Computed values

At the r2SCAN level, OPb2Zr6 (P-3m1, No. 164) shows a calculated band-gap energy of 0.0 eV.
At the B3PW91 level, HgMg3S3Te (R3m) shows a calculated band-gap energy of 1.4 eV.
At the HSE06 level, CaO6Pb2Ti (F-43m, No. 216) shows a calculated band-gap energy of 3.5 eV.
According to OFR2, Zr4IrZn3 (Pmmm) has a calculated band-gap energy of 0.0 eV.
At the r2SCAN+D3(BJ)-ATM level, Al2N8Sc3Y3 (R3m, No. 160) (+1.5% uniaxial deformation along [1-100]) shows a calculated band-gap energy of 0.5 eV.
According to LDA, Hg3Mg2Te5 (I-4m2, No. 119) has a calculated band-gap energy of 0.5 eV.
At the DD-RSH-CAM level, Li3BiO4 (I-43m) shows a calculated band-gap energy of 4.0 eV.
At the HLE17 level, P2STe2 (R-3m, No. 166) shows a calculated band-gap energy of 0.6 eV.
At the HSE06 level, As2BaGeSr (P21, No. 4) (biaxially strained by +0.75% in the (001) plane) shows a calculated band-gap energy of 1.0 eV.
At the PBEsol level, Eu6FeCoC8 (P-1) (remark: doubtful) shows a calculated band-gap energy of 0.0 eV.
At the rev-vdW-DF2 level, C12H14Cl2N2O8 (P-1, No. 2) (at 4.5 GPa) shows a calculated band-gap energy of 3.3 eV.
According to HSE06, Co6NiTa2Ti2 (P3m1) has a calculated band-gap energy of 0.0 eV.
At the HSE06 level, CrIO6Tl (C2, No. 5) (120° spin spiral) (remark: doubtful) shows a calculated band-gap energy of 1.5 eV.
According to PBEsol, Cd4Pb6S5Se4Te (Pm, No. 6) has a calculated band-gap energy of 0.2 eV.
According to HISS, Ag2MoPt4Ti (P-4m2, No. 115) (same cell size and shape as TiMoCo4Ag2) has a calculated band-gap energy of 0.0 eV.
According to r2SCAN, BiI6InNa2 (R3, No. 146) has a calculated band-gap energy of 1.8 eV.
According to PBEsol, zinc telluride (P63/mmc, No. 194) (at 2 GPa) has a calculated band-gap energy of 0.0 eV. Measurements on ZnTe (zinc blende, F-43m) at ambient pressure find a band gap of 2.25 eV.
At the HSE12 level, GeSiY2 (Amm2, No. 38) shows a calculated band-gap energy of 0.0 eV.
At the DD-RSH-CAM level, Mg2O7SrTi2 (P1, No. 1) (ordered Cm structure with 67% unlike-atom pairs) shows a calculated band-gap energy of 3.5 eV.
At the r2SCAN level, Hg3Zn2STe4 (R3m) shows a calculated band-gap energy of 0.0 eV.
According to LDA, C6Cl2N4S2 (P21/c, No. 14) has a calculated band-gap energy of 1.3 eV.
At the PBEsol level, Au2Li2SSe (C2/m, No. 12) (biaxially strained by +1% in the (010) plane) (remark: doubtful: two programs disagree under PBEsol) shows a calculated band-gap energy of 0.9 eV.
At the r2SCAN level, SnSTe (I212121) shows a calculated band-gap energy of 1.3 eV.
According to PBEsol, Pb4MnSe2Te3 (I4mm) (-2.4% biaxial strain in the (001) plane) (remark: not the ground state; doubtful: the gap is so narrow that the bands may be crossed or inverted) has a calculated band-gap energy of 0.0 eV.